Simulation summary

MnSb4 (space group C2/m); RPBE; computed band gap 0.00 eV
InAlPAs (space group R3m); PBEsol; computed band gap 0.75 eV